[BEEF-vdW] Pb5STe4 (010) surface (No. 12), 4.5 Å thick film (remark: doubtful: it includes the strain energy of another functional's geometry): surface energy = 0.22 J/m2
[r2SCAN] HCdOF (100) surface (No. 31), 12.1 Å thick film: electron affinity = 3.89 eV
[PBEsol] β-Co, Re(Co) defect, 1 of 27 replaced: lattice constant a = 3.478 Å, mean distance from the doped site to its 12 nearest neighbours = 2.480 Å, change in volume per atom = 0.931 %
[r2SCAN-L] Sc5BiTe4 (No. 71), V(Sc)^{×} defect (site 3 of 3), supercell size: 30 atoms: density of states within about 0.4 eV of the Fermi level = 0.705 states/eV per atom
[PBEsol+DMFT] BaSrNiO4 (No. 63): computed band gap = 0.00 eV
[PBEsol] HfZrS (No. 44) (remark: doubtful: the average over energy may be far from the value at the Fermi level itself, and can even change the other way): density of states within about 0.4 eV of the Fermi level = 0.517 states/eV per atom
[PBEsol] HfZr2Cu (P4/mmm): density of states within about 0.2 eV of the Fermi level = 0.794 states/eV per atom, mean Fermi velocity = 2.915 10⁵ m/s, shear modulus (Hill average) = 49.02 GPa, Young's modulus (Hill average) = 128.9 GPa, elastic constant C11 = 186.7 GPa, elastic constant C12 = 63.81 GPa
[optB88-vdW] Ca2Pd3Sb2 (C2/m), (100) surface, 5.0 Å film (remark: doubtful: it includes the strain energy of another functional's geometry): surface energy = 0.86 J/m2